Simulation summary

crystal	system	theory	remark	result
cluster of 4 Mn atoms on the bare InP(110) surface	lowest-lying isomer found, unreacted with the support	DFT-PBEsol	the same calculation in r2SCAN+rVV10 missed its lab check; an atom lies within the surface; the intact adatom is only metastable; rests on an intact structure that is metastable against reacting with the surface; its magnetic state differs between methods	average adatom–adatom binding energy per atom of the cluster, isolated-adatom reference (positive = attractive) 0.84 eV; binding energy of one atom to the rest of the adsorbed cluster, relative to an isolated adatom (positive if bound) 1.62 eV
amorphous Ga2O3	Ga atom (bonded to 5 O; 4.00 Å from the defect) at an O vacancy with one H 2.1 Å away (charge -1; as H on metal; the missing O was bonded to 3 Ga; the metals nearest to the vacant site are Ga at 1.4 Å, Ga at 1.6 Å, Ga at 2.2 Å, Ga at 3.2 Å and Ga at 3.6 Å)	DFT-r2SCAN	not checked against measurements; a learned potential made the glass; metals trap two of the electrons; without the cell's charged background, about 0.2 eV higher per unit of positive charge; with the core hole its sign may differ	Ga 1s binding energy shift without final-state effects, relative to the Ga average in the defect-free film -0.54 eV; initial-state Ga 1s core-level binding energy shift relative to the same atom in the defect-free structure 0.01 eV